* Cr3ReFe2Al2 (space group Fmmm): PBEsol formation energy per atom -0.08 eV atom⁻¹
* Y2Rh3Ge (space group R-3m, No. 166): HSE06 (remark: doubtful: it includes the strain energy of another functional's geometry) formation energy per atom -1.08 eV atom⁻¹
* CsRbLi2Se2 (space group P4mm, No. 99): LDA formation energy per atom -1.37 eV atom⁻¹
* TaInSe2 (space group P-6m2, No. 187): HSE06 formation energy per atom -0.75 eV atom⁻¹
* InSbTeSSe (space group Pm, No. 6): PBEsol+D3(BJ) (remark: doubtful: it includes the strain energy of another functional's geometry) formation energy per atom -0.14 eV atom⁻¹
* W2Cr3Mo (space group Amm2, No. 38): MS1 formation energy per atom 0.16 eV atom⁻¹
* Ru2IrSi3 (space group P4/mmm, No. 123): PBEsol formation energy per atom -0.59 eV atom⁻¹
* BaMgS2O8 (space group P-3m1, No. 164): r²SCAN+D3(BJ) (remark: doubtful: it includes the strain energy of another functional's geometry) formation energy per atom -2.38 eV atom⁻¹
* Hg4SSe3 (space group R-3m, No. 166): PBEsol formation energy per atom -0.10 eV atom⁻¹
* Hf3TiBi2P2 (space group P3m1): r²SCAN formation energy per atom -0.90 eV atom⁻¹
* PtNiCu6 (space group P4/mmm, No. 123): PBEsol formation energy per atom -0.05 eV atom⁻¹
* Ba4BiTe2Br (space group I4/mmm): GAM formation energy per atom -1.37 eV atom⁻¹
* Cs2MgPbSe4 (space group I-42m): MS-B86bl formation energy per atom -0.88 eV atom⁻¹
* Hf2ZrSnSe2S6 (space group Cm, No. 8): rVV10 formation energy per atom -1.26 eV atom⁻¹
* titanium nitride (space group P-62m, No. 189): SevenNet-0 (machine-learned potential) formation energy per atom -1.41 eV atom⁻¹ [observed: TiN (Fm-3m): formation enthalpy = -337.86 kJ/mol (298 K)]
* Al2NP (space group R3m, No. 160): SevenNet-l3i5 (machine-learned potential) formation energy per atom -0.72 eV atom⁻¹